crystal  space group  case  functional  remark  result
ordered Ga0.75Al0.25As0.25Sb0.75  P3m1  ε_[11-20] = -2%, uniaxial  r2SCAN  without LO-TO splitting  top optical phonon 334 cm⁻¹
CaPdN  P4/mmm  -  RPA@r2SCAN  -  energy of formation -0.51 eV per atom
In2GaPAs2  I-4m2  -  PET-MAD-S 1.6 (machine-learned potential)  -  bulk modulus 60 GPa
LaYP2  P4/mmm  -  PBEsol  without LO-TO splitting  top optical phonon 278 cm⁻¹